Calculations on Ti$_8$InPbSn$_2$ (Imm2) with r2SCAN-L (remark: doubtful: it includes the strain energy of another functional's geometry) yield a formation energy per atom of -0.20 eV atom⁻¹.

With MACE-MPA-0 (machine-learned potential), we obtain for MnAl$_3$ (P4$_2$/mnm) a formation energy per atom of -0.23 eV atom⁻¹. Measurements on MnAl3 (phase not stated) find a formation enthalpy of -15.3 kcal/mol, or -0.166 eV/atom (298 K).

Calculations on CdMgZn$_4$Te$_6$ (Cm) with PBEsol yield a formation energy per atom of -0.45 eV atom⁻¹.

With rVV10, we obtain for an isolated sheet of Ca$_2$CdI$_6$ (C2/m) (1 layer thick) a formation energy per atom of -1.54 eV atom⁻¹.

Calculations on MgZnGa$_2$Al$_2$O$_8$ (Imm2) with vdW-DF-cx yield a formation energy per atom of -2.53 eV atom⁻¹.

Calculations on antifluorite Li$_2$O with PBEsol+D3(BJ) (remark: doubtful: it includes the strain energy of another functional's geometry) yield a formation energy per atom of -2.01 eV atom⁻¹. In experiments on Li2O (Fm-3m), the formation enthalpy is -599.1 kJ/mol (anti-CaF2 type).

With OFR2, we obtain for K$_3$Rb$_2$AuO$_2$Te (P-4m2) a formation energy per atom of -1.10 eV atom⁻¹.

With PBEsol, we obtain for trigonal Na2K3RbAs2 (P3m1) a formation energy per atom of -0.36 eV atom⁻¹.